Calculated properties

Compound  Functional  Remark  Valence band offset ΔEv (positive if lower in SnS) [eV]
SnS on PbBi2Te4  r2SCAN+rVV10 with HSE06 band edges  unreliable, as it has next to no gap; this method failed a lab check: barrier for holes  -0.312